Computed values

B3LYP-D4/C-PCM predicts that the second intermediate in the aqueous cleavage of the Si-O bond of SiF3-OAs(OH)2 (a cluster model of arsenic-doped oxide) by HF2⁻ (3 further explicit waters, etchant at 1 mol/L, associative path; at this point: adduct) has a d(Si–O) for the bond to the leaving group of 1.801 angstrom.
B3LYP-D4/C-PCM predicts that the fourth transition state in the aqueous cleavage of the Si-O bond of Si(OH)3-OSn(OH)3 (a cluster model of a silicate of Sn) by H3PO4 (3 further explicit waters, etchant at 1 mol/L, associative path; at this point: H transfer) has a d(Si–O) for the bond to the leaving group of 1.728 angstrom and a magnitude of the imaginary vibrational frequency of 555 cm-1.
B3LYP-D4/C-PCM gives the third transition state in the aqueous cleavage of the Si-O bond of Si(CH=CH2)(OH)2-OSiH3 (a cluster model of a low-k film or a silane's monolayer) by HF with H3O⁺ (3 further explicit waters, etchant at 1 mol/L, its parts already together, associative path; at this point: Si-O breaks) a d(Si–O) for the bond to the leaving group of 2.372 angstrom and a magnitude of the imaginary vibrational frequency of 97 cm-1.
B3LYP-D4/C-PCM gives the second intermediate in the aqueous cleavage of the Si-O bond of Si(OSiH3)F2-OSiH3 (a cluster model of SiO2) by H3PO4 with H3O⁺ (3 further explicit waters, etchant at 1 mol/L, its parts already together, associative path; at this point: adduct) a d(Si–O) for the bond to the leaving group of 1.631 angstrom.